Simulation summary

gaseous AlCl3(NMe3) (name: trichloro(trimethylamine)aluminium) was studied in CCSD(T)//ωB97X-D3(BJ) (remark: not checked against measurements), where its vertical IE equals 10.93 eV, its ionization energy (adiabatic, cation in loosely held pieces) equals 9.45 eV, its adiabatic electron affinity (optimised anion fragmented but still loosely held together) equals 0.22 eV and its negative-ion vertical detachment energy (ion made up of loosely held fragments) equals 4.09 eV. gaseous Mo(CO)5(thf) (name: pentacarbonyl(tetrahydrofuran)molybdenum) was studied in PBE0-D3(BJ)//ωB97X-D3(BJ) (remark: not checked against measurements), where its vertical IE equals 7.54 eV, its first adiabatic ionization energy equals 7.27 eV, its EA_v equals 0.48 eV, its adiabatic electron affinity (optimised anion fragmented but still loosely held together) equals 1.20 eV and its negative-ion vertical detachment energy (ion made up of loosely held fragments) equals 2.33 eV. Within CCSD(T)//ωB97X-D3(BJ), gaseous PhNMe2 (name: N,N-dimethylaniline) is found to have a vertical IE of 7.38 eV and a first adiabatic ionization energy of 7.19 eV. Within ωB97M-V//ωB97X-D3(BJ), gaseous ScH(iPr)2 (name: hydridodiisopropylscandium) (remark: not checked against measurements) is found to have a vertical IE of 7.70 eV, a first adiabatic ionization energy of 7.01 eV, an adiabatic electron affinity (rearranged anion) of 0.37 eV and a VDE of the anion after isomerisation of 0.73 eV. gaseous Mg(NEtMe)2 (name: bis(ethylmethylamido)magnesium) was studied in r2SCAN-D4//ωB97X-D3(BJ) (remark: not checked against measurements), where its vertical IE equals 6.40 eV, its first adiabatic ionization energy equals 6.41 eV, its adiabatic EA equals 0.44 eV and its negative-ion vertical detachment energy equals 1.16 eV. Within CCSD(T)//ωB97X-D3(BJ), gaseous W(CO)4 (name: tetracarbonyltungsten) (remark: not checked against measurements) is found to have a vertical IE of 8.26 eV, a first adiabatic ionization energy of 8.14 eV, an EA_v of 1.78 eV and a negative-ion vertical detachment energy of 2.03 eV. Within ωB97M-V//ωB97X-D3(BJ), gaseous Cr(CO)4(PH3) (name: tetracarbonyl(phosphine)chromium) (remark: not checked against measurements; the double hybrid and the other functionals disagree) is found to have a vertical IE of 7.39 eV. gaseous VEt3(OH) (name: triethyl(hydroxo)vanadium) was studied in B2GP-PLYP-D3(BJ)//ωB97X-D3(BJ) (remark: not checked against measurements), where its vertical IE equals 6.82 eV, its first adiabatic ionization energy equals 6.39 eV, its EA_v equals 0.63 eV and its adiabatic EA equals 1.19 eV. gaseous SnCl3(OSiH3) (name: trichloro(siloxo)tin) was studied in CCSD(T)//ωB97X-D3(BJ) (remark: not checked against measurements), where its vertical IE equals 11.56 eV, its EA_v equals 1.04 eV, its adiabatic EA equals 2.31 eV and its negative-ion vertical detachment energy equals 3.71 eV. Within CCSD(T)//ωB97X-D3(BJ), gaseous Mg(OEt)2 (name: diethoxomagnesium) (remark: not checked against measurements) is found to have a vertical IE of 9.62 eV, a first adiabatic ionization energy of 9.18 eV, an adiabatic EA of 0.38 eV and a negative-ion vertical detachment energy of 1.25 eV. Within CCSD(T)//ωB97X-D3(BJ), gaseous CuCl(PF3) (name: chloro(trifluorophosphine)copper) (remark: not checked against measurements) is found to have a vertical IE of 10.19 eV, a first adiabatic ionization energy of 10.24 eV, an EA_v of 0.20 eV, an adiabatic EA of 0.83 eV and a negative-ion vertical detachment energy of 3.72 eV. gaseous SbCl3(thf) (name: trichloro(tetrahydrofuran)antimony) was studied in CCSD(T)//ωB97X-D3(BJ) (remark: not checked against measurements), where its vertical IE equals 9.84 eV, its first adiabatic ionization energy equals 9.06 eV, its EA_v equals 0.08 eV, its adiabatic electron affinity (optimised anion fragmented but still loosely held together) equals 1.64 eV and its negative-ion vertical detachment energy (ion made up of loosely held fragments) equals 3.68 eV. gaseous TeMe(NiPr2) (name: (diisopropylamido)(methyl)tellurium) was studied in CCSD(T)//ωB97X-D3(BJ) (remark: not checked against measurements), where its vertical IE equals 7.61 eV, its adiabatic electron affinity (optimised anion fragmented but still loosely held together) equals 0.37 eV and its negative-ion vertical detachment energy (ion made up of loosely held fragments) equals 2.02 eV. Within PBE0-D3(BJ)//ωB97X-D3(BJ), gaseous Zr(SiH3)(NMe2)3 (name: tris(dimethylamido)(silyl)zirconium) (remark: not checked against measurements) is found to have a vertical IE of 7.55 eV, a first adiabatic ionization energy of 7.04 eV, an adiabatic EA of 0.15 eV and a negative-ion vertical detachment energy of 0.65 eV. gaseous Ti(OMe)4(NHMe2) (name: (dimethylamine)tetramethoxotitanium) was studied in r2SCAN-D4//ωB97X-D3(BJ) (remark: not checked against measurements), where its vertical IE equals 8.24 eV, its adiabatic EA equals 0.02 eV and its negative-ion vertical detachment energy equals 0.55 eV. Within CCSD(T)//ωB97X-D3(BJ), gaseous HfCl3(O2CH) (name: trichloro(formato)hafnium) (remark: not checked against measurements) is found to have a vertical IE of 11.62 eV, a first adiabatic ionization energy of 10.71 eV, an EA_v of 0.48 eV, an adiabatic EA of 1.02 eV and a negative-ion vertical detachment energy of 2.48 eV.